Computed values

At the HSE06 on r2SCAN geometries level, an O atom (bonded to 2 In, 1 Ga and 1 Zn; 3.45 Å from the defect) at an O vacancy (charge 0; the missing O was bonded to 1 In and 3 Zn; nearest metals In at 1.6 Å, Zn at 1.8 Å, Zn at 2.2 Å, Zn at 2.6 Å and In at 3.2 Å) in non-crystalline InGaZnO4 (remark: such values missed their lab check; a learned potential made the glass) shows a ¹⁷O quadrupolar coupling constant C_Q of -2.32 MHz.
According to LAK on r2SCAN geometries, an O atom (of a hydroxyl; neighbours Ga at 2.04 Å (which has 5 O), Ga at 2.07 Å (5 O), Zn at 2.13 Å (5 O); H at 0.974 Å; 0.97 Å from the defect) at interstitial H (charge +1; as a hydroxyl; nearest metals Ga at 2.3 Å, Zn at 2.4 Å, Ga at 2.5 Å, Ga at 2.9 Å and In at 3.3 Å) in amorphous oxide with a metal composition of In:Ga:Zn = 2:1:2 (remark: such values missed their lab check; a learned potential made the glass; includes a lasting rearrangement of the glass) has a ¹⁷O quadrupolar coupling constant C_Q of -5.30 MHz and an EFG asymmetry parameter η of 0.53.
According to r2SCAN, an O atom (bonded to 1 In, 1 Ga and 1 Zn; 2.28 Å from the defect) at interstitial H (charge -1; as a hydroxyl; nearest metals Zn at 2.5 Å, In at 2.6 Å, Zn at 2.6 Å, Zn at 2.9 Å and Zn at 3.0 Å) in amorphous In-Ga-Zn oxide (In:Ga:Zn = 1:1:2) (remark: such values missed their lab check; a learned potential made the glass; it may ionize in a larger cell; metals trap two of the electrons, and in HSE06 such forms are almost never as stable as charge +1; includes a lasting rearrangement of the glass) has a ¹⁷O quadrupolar coupling constant C_Q of 4.94 MHz and an EFG asymmetry parameter η of 0.07.
According to r2SCAN with semicore states, an O atom (bonded to 4 In at 2.18 to 2.31 Å) in amorphous oxide with a metal composition of In:Ga:Zn = 10:1:1 (defect-free, melt-quenched sample 1) (remark: such values missed their lab check; a learned potential made the glass) has a ¹⁷O quadrupolar coupling constant C_Q of 1.25 MHz.
According to LAK on r2SCAN geometries, an O atom (bonded to 3 In and 1 Ga; 3.47 Å from the defect) at an O vacancy (charge +2; the missing O was bonded to 3 In and 1 Ga; nearest metals Ga at 2.1 Å, In at 2.5 Å, In at 2.5 Å, In at 2.6 Å and Zn at 2.8 Å) in amorphous oxide with a metal composition of In:Ga:Zn = 4:1:1 (remark: such values missed their lab check; a learned potential made the glass; the sign means little, as η is near 1) has a ¹⁷O quadrupolar coupling constant C_Q of -1.82 MHz.
According to LAK on r2SCAN geometries, an O atom (bonded to 4 In; to 3 In without the defect; 2.47 Å from the defect) at interstitial H (charge -1; as H on metal; nearest metals In at 1.9 Å, In at 1.9 Å, In at 2.6 Å, In at 2.6 Å and In at 3.8 Å) in amorphous In2O3 (remark: such values missed their lab check; a learned potential made the glass; usually not the lowest form at this charge) has a ¹⁷O quadrupolar coupling constant C_Q of -2.36 MHz.
At the LAK on r2SCAN geometries level, an O atom (bonded to 1 In, 1 Ga and 1 Zn; 3.35 Å from the defect) at interstitial H (charge +1; as a hydroxyl; nearest metals Ga at 2.3 Å, Ga at 2.5 Å, Ga at 2.6 Å, In at 2.7 Å and In at 3.5 Å) in amorphous oxide with a metal composition of In:Ga:Zn = 2:2:1 (remark: such values missed their lab check; a learned potential made the glass; includes a lasting rearrangement of the glass) shows a ¹⁷O quadrupolar coupling constant C_Q of 4.46 MHz.
According to HSE06 on r2SCAN geometries, an O atom (bonded to 3 Zn; 3.41 Å from the defect) at an O vacancy (charge 0; the missing O was bonded to 2 Ga and 2 Zn; nearest metals Ga at 1.4 Å, Ga at 1.6 Å, Zn at 2.1 Å, Zn at 2.5 Å and Zn at 3.3 Å) in amorphous oxide with a metal composition of In:Ga:Zn = 1:3:6 (remark: such values missed their lab check; a learned potential made the glass) has a ¹⁷O quadrupolar coupling constant C_Q of 4.56 MHz.
According to r2SCAN with semicore states, an O atom (bonded to 3 In and 1 Ga at 1.90 to 2.33 Å) in amorphous ternary oxide containing indium and gallium in a mole ratio of 3 to 1 (defect-free, melt-quenched sample 3) (remark: such values missed their lab check; a learned potential made the glass) has a ¹⁷O quadrupolar coupling constant C_Q of -1.76 MHz.
According to HSE06 on r2SCAN geometries, an O atom (bonded to 2 In and 1 Ga; to 1 In and 2 Ga without the defect; 3.43 Å from the defect) at interstitial H (charge +1; as a hydroxyl; nearest metals In at 2.7 Å, Ga at 2.7 Å, In at 2.8 Å, In at 2.8 Å and Ga at 3.2 Å) in amorphous oxide with a metal composition of In:Ga:Zn = 4:2:3 (remark: such values missed their lab check; a learned potential made the glass; the sign means little, as η is near 1) has a ¹⁷O quadrupolar coupling constant C_Q of -2.45 MHz.